ScAgZnAl (1 1 0) (space group F-43m, cubic), 4.5-Å-thick slab / DFT-LDA (remark: doubtful: it includes the strain energy of another functional's geometry) / surface energy 1.5 J/m2
ordered CdS0.25Te0.75 (space group Pmm2, orthorhombic), Sb-for-Te substitution (Sb_Te) (site 2 of 2), substitution level 1/12 / r2SCAN meta-GGA (remark: doubtful) / substitution energy 1.8 eV
Y2CF2 (11-20) (space group P-3m1, trigonal), 5.4-Å-thick slab / HSE03+SOC / ionization energy 3.0 eV
ordered In0.8Ga0.2P0.8Sb0.2 (space group Cm, monoclinic) / r2SCAN meta-GGA / lattice constant a 7.271 Å / lattice constant b 4.201 Å / lattice constant c 17.44 Å
Mg3Ga13 (space group Amm2, orthorhombic) / WC / density of states within about 0.4 eV of the Fermi level 0.365 states/eV per atom
CaCu2SiS4 (space group I-42m, tetragonal), neutral Si monovacancy (V_Si), 32-site supercell, all Δμ = 0 relative to the elemental phases / r2SCAN meta-GGA / defect formation energy 4.5 eV
Hf8C2N3 (space group C2/m, monoclinic), neutral N monovacancy (V_N) (site 1 of 2), 26-atom supercell / r²SCAN+SOC / density of states within about 0.4 eV of the Fermi level 0.464 states/eV per atom
BaSrPdAl (space group R3m, rhombohedral), Ni-for-Al substitution (Ni_Al), substitution level 1/7 / DFT (PBEsol) / substitution energy 0.7 eV
Ti5Si3 (space group P63/mcm, hexagonal), Bi-for-Ti substitution (Bi_Ti) (8-fold site), substitution level 1/30 / r2SCAN meta-GGA / density of states within about 0.4 eV of the Fermi level 0.686 states/eV per atom
Y6As2Sb3Bi (space group P-1, triclinic), Sn-for-Sb substitution (Sn_Sb) (site 2 of 2), substitution level 1/12 / HSEsol / density of states within about 0.4 eV of the Fermi level 0.143 states/eV per atom
Y3Ru2Ni (1 0 1) (space group P4/mmm, tetragonal), 9.6-Å-thick slab / DFT (PBEsol) / surface energy 1.9 J/m2
Sr2N2I (space group C2/c), O substituting for N, 1 in 12 / r2SCAN meta-GGA / substitution energy -2.1 eV
CoAl2 (space group P4/mmm, tetragonal), neutral Co self-interstitial (Co_i), 24-atom supercell / r2SCAN meta-GGA / largest shift of a host atom 0.093 Å
Y2NiIn (1 1 0) (space group P4/mmm, tetragonal), 4.8-Å-thick slab / r2SCAN meta-GGA / work function 3.1 eV
Ga3AlAs2Sb2 (space group Cmm2), neutral Al-on-As antisite, 32-atom cell, from the pure elements / DFT-LDA (remark: doubtful: it includes the strain energy of another functional's geometry) / defect formation energy 2.0 eV
Rb2TcCl2Br4 (1 0 1) (space group I4/mmm, tetragonal), 11.7-Å-thick slab / r2SCAN meta-GGA / work function 5.3 eV
VSn2Se6 (space group P-31m, trigonal) / r²SCAN+D3(BJ) / volume 24 Å³/atom
FrMnF3 (space group Pm-3m, cubic), Cu-for-Mn substitution (Cu_Mn), substitution level 1/6 / MGGAC / net spin moment of the cell 3.97 μB / largest spin moment on one atom 4.648 μB
Cr2Ru (space group Fd-3m), neutral Cr-on-Ru antisite, 24-atom cell, Cr-rich / HSE06 hybrid DFT (remark: doubtful: it includes the strain energy of another functional's geometry) / defect formation energy 4.7 eV
In3Al2N3As2 (space group Cm, monoclinic), neutral N monovacancy (V_N) (site 2 of 3), 30-site supercell, all Δμ = 0 relative to the elemental phases / DFT (PBEsol) / defect formation energy 1.9 eV
MgPb3S3Se (0 1 0) (space group Cm, monoclinic), 4.1-Å-thick slab / DFT (PBEsol) / electron affinity 2.9 eV
TiMnO4 (space group Cccm) / r²SCAN+rVV10 / largest spin moment on one atom 2.604 μB
Ru2Si (1 0 0) (space group C2/m, monoclinic), 14.6-Å-thick slab / HSE06 hybrid DFT / work function 4.1 eV
CaTiF6 (0 0 1) (space group Fm-3m, cubic), 4.1-Å-thick slab / HISS / calculated band gap 7.9 eV
Sc2Co2Zn (space group Immm, orthorhombic) / PET-OMat-S (machine-learned potential) / bulk modulus 111 GPa
ordered TaW0.5Mo0.5 (space group F-43m, cubic), neutral Mo monovacancy (V_Mo), 32-site supercell, all Δμ = 0 relative to the elemental phases / DFT (PBEsol) / defect formation energy 4.6 eV
Sc2CuGa2 (0 1 0) (space group C2/m, monoclinic), 6.2-Å-thick slab / r2SCAN meta-GGA / density of states within about 0.2 eV of the Fermi level 1.029 states/eV per atom
BaTeS3 (0 0 1) (space group Pnma, orthorhombic), 16.5-Å-thick slab / HSE06 hybrid DFT / ionization energy 5.4 eV
Cs2BaCd2Te4 (0 1 0) (space group C2/m, monoclinic), 9.4-Å-thick slab / SCAN+rVV10 (remark: doubtful: it includes the strain energy of another functional's geometry) / surface energy 0.4 J/m2
PtPdSi2 (0 1 0) (space group Pmc21, orthorhombic), 18.0-Å-thick slab / r2SCAN meta-GGA / work function 4.8 eV
MnPdPt4 (space group C2/m) / PBEsol+SOC (remark: not the ground state; doubtful: it includes the strain energy of another functional's geometry) / energy of mixing from MnPt5 and MnPd5 in the C2/m structure -2.451 meV/atom
WCoGe (space group Pnma, orthorhombic) / SOGGA / density of states within about 0.4 eV of the Fermi level 0.694 states/eV per atom